DFT results

Sn on the Si site in a sheet of SiTe2 (1 out of 8) was studied in PET-OMAD-S (machine-learned potential), where its substitution energy E_sub equals -0.05 eV. Se on the In site in InSb (space group P3m1, trigonal) (1 out of 18) was studied in PET-OMat-S+D3(BJ) (machine-learned potential), where its substitution energy E_sub equals 1.36 eV. Zn on the Ti site in Cr3Si-type PtTi3 (1 out of 24) was studied in r2SCAN, where its substitution energy E_sub equals 0.44 eV. Re on the Si site in Bi2Si3O9 (space group P63/m, hexagonal) (1 out of 6) was studied in LDA (remark: doubtful: it includes the strain energy of another functional's geometry), where its substitution energy E_sub equals 6.83 eV.